Computed values

crystal, symmetry, case, theory, remark, result
HfSSe, No. 156, +1% biaxial strain parallel to (0001), PET-OMAD-S+D3(BJ) (machine-learned potential), -, energy relative to the unstrained structure 1.883 meV/atom; average in-plane stress (tensile positive) 1.389 GPa
Cu2ClBr, P3m1, -0.8% biaxial strain in the (0001) plane, PET-MAD-S 1.6 (machine-learned potential), -, energy relative to the unstrained structure 0.614 meV/atom; average in-plane stress (tensile positive) -0.594 GPa
Be, No. 194, +1.6% biaxial strain parallel to (0001), r2SCAN meta-GGA, doubtful, energy relative to the unstrained structure 4.288 meV/atom
Pt3TeS2Se3, -, "sheet, -2% biaxial strain in its plane", DFT-LDA, -, energy relative to the unstrained structure 10.55 meV/atom; average in-plane stress (tensile positive) -2.060 N/m
Na2Ti2Sb2O, No. 139, +2.4% biaxial strain parallel to (001), MACE-MPA-0 (machine-learned potential), -, energy relative to the unstrained structure 9.848 meV/atom; average in-plane stress (tensile positive) 3.054 GPa
Sr2AlNbO6, No. 123, "(100) biaxial strain, ε∥ = -3%, ε⊥ = 0", r2SCAN meta-GGA, -, energy relative to the unstrained structure 32.44 meV/atom; average in-plane stress (tensile positive) -15.63 GPa
Li2O, No. 225, +1.2% biaxial strain parallel to (001), r²SCAN+D3(BJ), -, energy relative to the unstrained structure 1.661 meV/atom; average in-plane stress (tensile positive) 2.890 GPa
Zn3InGaO6, No. 160, uniaxial [1-100] strain of +2.4%, PET-OMat-S+D3(BJ) (machine-learned potential), -, energy relative to the unstrained structure 2.951 meV/atom; applied uniaxial stress (σ > 0 for tension) 3.326 GPa
WMn3Co4P4, No. 6, +1.5% biaxial strain parallel to (100), SevenNet-0 (machine-learned potential), -, energy relative to the unstrained structure 2.931 meV/atom; average in-plane stress (tensile positive) 2.696 GPa
Ni4SiGe3, No. 6, +2% biaxial strain parallel to (001), DFT (PBE), doubtful, energy relative to the unstrained structure 7.706 meV/atom
cubic perovskite KNbO3, -, +2.25% biaxial strain parallel to (001), DFT (PBE), -, energy relative to the unstrained structure 16.47 meV/atom; average in-plane stress (tensile positive) 8.484 GPa
Ga4PAs3, No. 7, +1% biaxial strain parallel to (010), PET-OMat-S (machine-learned potential), -, energy relative to the unstrained structure 2.069 meV/atom; average in-plane stress (tensile positive) 1.392 GPa